Computed values

We ran HSE06 on r²SCAN geometries on F-43m BAs with [Te_As] = 1.1×10²¹ cm⁻³ (3.12% of As sites) (periodic charge-neutral doping, pristine r2SCAN lattice constants, SOC not included) (remark: not checked against measurements) and found that its root-mean-square matrix element for electron scattering by dopants, multiplied by the cell volume, at wavevector transfer 0.66 Å⁻¹ and 0.01 eV from the band edge is 28 eV Å³. When bromine-doped CdTe (F-43m) with a dopant concentration of 2.3×10²⁰ atoms/cm³ (1.56% of the tellurium replaced) (neutral dopants in a periodic supercell, lattice constants fixed at the undoped r2SCAN+rVV10 values, without SOC) is calculated with LAK on r²SCAN geometries (remark: not checked against measurements), the root-mean-square matrix element for electron scattering by dopants, multiplied by the cell volume, at wavevector transfer 0.42 Å⁻¹ and 0.82 eV from the band edge is 210 eV Å³. We ran LAK on r²SCAN geometries on 2H-CdSe (P6₃mc) with Br substituting for 1.39% of the Se, 2.4×10²⁰ cm⁻³ (neutral dopants in a periodic supercell, lattice constants fixed at the undoped r2SCAN+rVV10 values, without SOC) (remark: not checked against measurements) and found that its root-mean-square matrix element for electron scattering by dopants, multiplied by the cell volume, at wavevector transfer 0.30 Å⁻¹ and 0.56 eV from the band edge is 140 eV Å³. When gallium-doped InSb (F-43m) with a dopant concentration of 4.5×10²⁰ atoms/cm³ (3.12% of the indium replaced) (neutral dopants in a periodic supercell, lattice constants fixed at the undoped r2SCAN+rVV10 values, without SOC) is calculated with LAK on r²SCAN geometries (remark: not checked against measurements), the root-mean-square matrix element for electron scattering by dopants, multiplied by the cell volume, at wavevector transfer 0.83 Å⁻¹ and 0.74 eV from the band edge is 91 eV Å³.